Computed values

According to r²SCAN with HSE06 band edges, N on As's site in VRuAs (F-43m) (remark: further charges may be stable) has a transition level above valence band (+2/0) of 0.22 eV and a transition level below conduction band (+2/0) of 0.95 eV.

According to DFT (r2SCAN), Ni$_3$GeS$_4$ (111) (C2, #5) (outermost layer 2 Ni, subsurface Ge, from the bulk band edges) has an ionization energy of 4.74 eV.

At the hybrid DFT (HSE06) level, a Se-on-Hg antisite defect in MgHgSe$_2$ (P3m1, #156) (remark: further charges may be stable) shows a transition level above valence band (+2/+1) of 0.38 eV, a transition level below conduction band (+2/+1) of 0.77 eV, a transition level above valence band (+1/0) of 0.45 eV and a transition level below conduction band (+1/0) of 0.69 eV.

At the DD-RSH-CAM level, a substitutional N impurity at the O site in Ba$_2$TiSnO$_6$ (Fm$\bar{3}$m, #225) shows a transition level above valence band (+1/0) of 2.17 eV, a transition level below conduction band (+1/0) of 3.41 eV, a transition level above valence band (0/-1) of 2.57 eV and a transition level below conduction band (0/-1) of 3.01 eV.